With Hartree-Fock, we obtain for CaPbGa2O5 (No. 8) (remark: doubtful: it includes the strain energy of another functional's geometry) a mixing energy relative to Ca2Ga2O5 and Pb2Ga2O5 in the Ima2 structure of 23.39 meV/atom.